[GGA-PBEsol] Mn3Ge (Pm-3m): softest optical mode frequency at q = 0 (negative if unstable) = 183.2 cm^-1
[PBE+D3(BJ)] AsPSeTe2 (R3m): softest optical mode frequency at q = 0 (negative if unstable) = 60.02 cm^-1
[GGA-PBE] chalcopyrite copper gallium diselenide (I-42d), under biaxial strain of +3% in the (001) plane, other dimensions fixed: softest optical mode frequency at q = 0 (negative if unstable) = 63.30 cm^-1
[r2SCAN meta-GGA] NiSc (Pm-3m), -1.5% biaxial strain in the (001) plane: softest optical mode frequency at q = 0 (negative if unstable) = 206.5 cm^-1
[PET-OMAD-S (machine-learned potential)] ordered Hg0.75Zn0.25Se (P3m1): softest optical mode frequency at q = 0 (negative if unstable) = 17.45 cm^-1
[GGA-PBE] moissanite-6H (silicon carbide), biaxial ε_∥ = +0.5%, (0001) plane: softest optical mode frequency at q = 0 (negative if unstable) = 140.9 cm^-1, one-third of the trace of the high-frequency dielectric tensor = 7.136, directionally averaged long-wavelength refractive index = 2.671, signed birefringence (n_ε − n_ω) = 0.036 [measured: unstrained SiC (6H, P63mc): electronic permittivity = 6.7 (300 K), size of the birefringence = 0.05 (at 589 nm); unstrained SiC (α, 6H, P63mc): refractive index = 2.67]
[PET-OMat-S (machine-learned potential)] InCrV2O8 (C2/m): softest optical mode frequency at q = 0 (negative if unstable) = 130.3 cm^-1
[GGA-PBEsol] B4As3Sb (Cm): softest optical mode frequency at q = 0 (negative if unstable) = 114.3 cm^-1